Simulation summary

Calculations on normal Si-O bond near the interface of a-La₂O₃ on a-SiO₂ (2.7 Å into the amorphous SiO2 from interface 1, total charge 0, reaction: Si-O + HCl → Si-Cl + H-O) with r2SCAN+rVV10 (remark: one path at one site in one model; not checked against measurements) yield an EIS relative to neutral site + HCl(g) of -0.45 eV, a saddle-point energy relative to the neutral site and HCl at infinite separation of 2.46 eV and an energy of the final state with respect to the neutral site plus free HCl of -0.94 eV.
Calculations on vacant O site near the junction of GeO₂ with the (001) surface of Ge (0.6 Å into the amorphous GeO2 from interface 1, total charge 0, reaction: among the atoms of Ge-Ge + HCl, a step that breaks Ge-Ge and O-H and forms Ge-Cl, Ge-O, Ge-H and Ge-O) with HSE (remark: one path at one site in one model; may include a change elsewhere in the stack; not checked against measurements) yield an EIS relative to neutral site + HCl(g) of 1.00 eV and an energy of the final state with respect to the neutral site plus free HCl of -0.68 eV.
With HISS, we obtain for an ordinary near-interfacial Si–Si bond in a SiO₂-on-Si₀.₅Ge₀.₅(001) stack (Si₀.₅Ge₀.₅ strained to a∥ = a_Si) (1.6 Å into the Si0.5Ge0.5 from interface 1, total charge 0, reaction: Si-Si + HCl → Si-Cl + H-Si) (remark: one path at one site in one model; not checked against measurements) an EIS relative to neutral site + HCl(g) of 0.67 eV and an energy of the final state with respect to the neutral site plus free HCl of 1.18 eV.